Calculated properties

When monoclinic YbCaI4 (P2/m) is calculated with r2SCAN+rVV10, the distance to the next valence band is 0.00 eV.

We ran r2SCAN+U on monoclinic CsMnGa2(PO4)3·2H2O (C2/c) and found that its energy above hull is 0.0 meV/atom and its density is 3.64 g/cm³.

When monoclinic Al12CoMg16 (Cm) is calculated with r2SCAN meta-GGA, the energy of formation is 0.0 eV per atom.

When triclinic TiNa3CsO4 (P-1) is calculated with r2SCAN meta-GGA, the elastic constant (C24) is 5.8 GPa, the elastic constant (C25) is 1.2 GPa, the elastic constant (C26) is 3.6 GPa, the elastic constant (C34) is 5.4 GPa, the elastic constant (C35) is 1.0 GPa and the elastic constant (C36) is 1.7 GPa.

When BaAuGa (P-6m2) is calculated with r2SCAN meta-GGA, the absorption of a small sphere in water (400 to 700 nm) is 38 μm²/μm³ and the absorption of a small sphere in water (700 to 1350 nm) is 7.1 μm²/μm³.

We ran r2SCAN meta-GGA on tetragonal Al8Au4BaSi (P4mm) and found that its elastic constant (C11) is 175 GPa, its elastic constant (C12) is 47.7 GPa, its elastic constant (C13) is 70.4 GPa, its elastic constant (C33) is 140 GPa, its elastic constant (C44) is 56.8 GPa and its elastic constant (C66) is 38.2 GPa.

We ran r2SCAN meta-GGA on monoclinic CoLa2GeN (P2_1/m) and found that its states at the Fermi level is 0.52 per eV per atom.

When tetragonal CH3EuO7S (P4_3) is calculated with r2SCAN+rVV10, the hole mass (in the ab plane) is 42 m_e and the hole mass (along c) is 24 m_e.

When tetragonal PdNbZr (P4/nmm) is calculated with r2SCAN meta-GGA, the unscreened plasma energy of free electrons is 4.17 eV, the least unscreened plasma energy over polarisations is 3.96 eV, the lowest plasmon is 10.38 eV, the plasmonic quality −ε1/ε2 at 633 nm is 0.03, the sunlight absorbed by an opaque piece is 40 % and the daylight through a 10 nm film is 21 %.

When orthorhombic WZrSi (Pnma) is calculated with r2SCAN meta-GGA, the interband ε2 (3 eV) is 15 and the interband ε2 (5 eV) is 11.

When tetragonal InNiLa2 (P4/mmm) is calculated with r2SCAN meta-GGA, the bulk modulus is 55 GPa.

When La2Ir3Al (R-3m) is calculated with r2SCAN meta-GGA, the field gradient Vzz (La) is 8.90 ×10²¹ V/m², the field gradient's asymmetry (La) is 0.00, the quadrupole coupling size (La) is 44.3 MHz, the highest NQR line (La) is 9.50 MHz, the field gradient Vzz (Al) is -2.36 ×10²¹ V/m² and the field gradient's asymmetry (Al) is 0.00.

When monoclinic C6H8K2O8 (P2_1/c) is calculated with r2SCAN+rVV10, the hole mass (along b) is 3.4 m_e, the hole mass (at 3° from c) is 4.3 m_e and the hole mass (at 3° from the normal to the bc plane) is 44 m_e.

When monoclinic RuBi2LiO6 (P2_1/c) is calculated with r2SCAN meta-GGA, the sizes of spin moments (with spin-orbit coupling, Ru) is 1.43 μB.

We ran r2SCAN meta-GGA on rhombohedral GaInPdSr (R3m) and found that its absorption of a small sphere in water (400 to 700 nm) is 32 μm²/μm³ and its absorption of a small sphere in water (700 to 1350 nm) is 7.2 μm²/μm³.

When Y3PdIn3Si2 (P-62m) is calculated with r2SCAN meta-GGA, the permittivity at 633 nm (ε1) is 6.1 and the permittivity at 633 nm (ε2) is 23.